First-principles data

formula & symmetry & system & method & remark & result \\
\hline
bixbyite In$_{2}$O$_{3}$ & - & Zn-Zn pair ($\mathrm{Zn_{In}}$–$\mathrm{Zn_{In}}$), charge -1, spin 1/2, on the In site with 6 O at a mean 2.18 Å and the In site with 6 O at a mean 2.19 Å, about C1 symmetry, nucleus: Zn with 5 O at 2.05 to 2.16 Å, part of the defect, 2.58 Å from the atom with the most spin & r²SCAN on HSE06 geometries & this charge is never the stable one & eQV_zz/h (⁶⁷Zn) 17.4 MHz; atomic spin population (Voronoi partitioning) 0.010 electrons \\
InGaZnO4 & P2/m & W on In's site, Ga and Zn ordered in rows, charge +2, spin 1/2, on the In site with 6 O at a mean 2.19 Å, about Ci symmetry, nucleus: Zn with 4 O at 1.96 to 2.06 Å, 3.58 Å from the atom with the most spin, mean of 2 alike & r²SCAN on HSE06 geometries & sensitive to the k-mesh & eQV_zz/h (⁶⁷Zn) 9.60 MHz; atomic spin population (Voronoi partitioning) 0.002 electrons \\
rutile SnO2 & P42/mnm & Ga on Sn's site next to Zn on Sn's site, charge -2, spin 1/2, about Cs symmetry, nucleus: Zn with 6 O at 2.04 to 2.29 Å, part of the defect, 2.29 Å from the atom with the most spin & HSE06 hybrid DFT & - & eQV_zz/h (⁶⁷Zn) 10.5 MHz; asymmetry parameter of the electric-field-gradient (EFG) tensor 0.26; atomic spin population (Voronoi partitioning) -0.003 electrons; site-projected net spin of s character (PAW sphere) -0.001 electrons; net p-electron spin within the atom's projector augmented-wave sphere -0.002 electrons; d-orbital spin population in the atom's PAW sphere 0.001 electrons \\
ZnO & - & S-Na pair ($\mathrm{S_{O}}$–$\mathrm{Na_{Zn}}$), charge 0, spin 1/2, about C3v symmetry, nucleus: Zn with 4 O at 1.94 to 2.01 Å, 5.04 Å from the atom with the most spin, mean of 3 alike & HSE06 hybrid DFT & this charge is never the stable one & eQV_zz/h (⁶⁷Zn) 5.39 MHz; asymmetry parameter of the electric-field-gradient (EFG) tensor 0.30; atomic spin population (Voronoi partitioning) 0.002 electrons; site-projected net spin of s character (PAW sphere) -0.001 electrons; d-orbital spin population in the atom's PAW sphere 0.002 electrons \\
hexagonal La$_{2}$O$_{3}$ & - & Zn atom occupying a La lattice site ($\mathrm{Zn_{La}}$), charge +1, spin 1, about Cs symmetry, nucleus: Zn with 4 O at 2.00 to 2.09 Å, part of the defect, 3.34 Å from the atom with the most spin & r²SCAN on HSE06 geometries & a lower, rearranged state exists & eQV_zz/h (⁶⁷Zn) 21.4 MHz; atomic spin population (Voronoi partitioning) -0.006 electrons \\
diamond cubic Si & Fd-3m & Pt on Si's site next to Zn on Si's site, charge -1, spin 1/2, about Cs symmetry, nucleus: Zn with 3 Si at 2.35 to 2.37 Å and 1 Pt at 2.54 Å, part of the defect, 2.54 Å from the atom with the most spin & HSE06 hybrid DFT & sensitive to the k-mesh & eQV_zz/h (⁶⁷Zn) 40.4 MHz; asymmetry parameter of the electric-field-gradient (EFG) tensor 0.22; atomic spin population (Voronoi partitioning) 0.022 electrons; site-projected net spin of s character (PAW sphere) -0.002 electrons; net p-electron spin within the atom's projector augmented-wave sphere 0.007 electrons; d-orbital spin population in the atom's PAW sphere 0.007 electrons \\
wurtzite GaN & P63mc & Zn on Ga's site next to Zn on Ga's site, charge 0, spin 1, about Cs symmetry, nucleus: Zn with 4 N at 1.99 to 2.06 Å, part of the defect, 2.06 Å from the atom with the most spin, mean of 2 alike & r²SCAN on HSE06 geometries & probably depends on the cell's size & eQV_zz/h (⁶⁷Zn) 19.2 MHz; atomic spin population (Voronoi partitioning) 0.052 electrons \\
beta-Ga2O3 & C2/m & Zn on Ga's site next to interstitial Li, charge +2, spin 1, on the Ga site with 4 O at a mean 1.84 Å, about Cs symmetry, nucleus: Zn with 4 O at 1.80 to 2.08 Å, 1 Ga at 2.50 Å and 1 Li at 2.50 Å, part of the defect, 2.99 Å from the atom with the most spin & DD-PBE0 on HSE06 geometries & - & eQV_zz/h (⁶⁷Zn) -49.5 MHz; atomic spin population (Voronoi partitioning) -0.002 electrons \\
GaP & - & Zn-Mg pair ($\mathrm{Zn_{Ga}}$–$\mathrm{Mg_{Ga}}$), charge -1, spin 1/2, about Cs symmetry, nucleus: Zn with 4 P at 2.34 to 2.40 Å, part of the defect, 2.36 Å from the atom with the most spin & HSE06 hybrid DFT & probably depends on the cell's size & eQV_zz/h (⁶⁷Zn) 14.6 MHz; asymmetry parameter of the electric-field-gradient (EFG) tensor 0.30; atomic spin population (Voronoi partitioning) 0.030 electrons; site-projected net spin of s character (PAW sphere) -0.004 electrons; net p-electron spin within the atom's projector augmented-wave sphere 0.012 electrons; d-orbital spin population in the atom's PAW sphere 0.013 electrons \\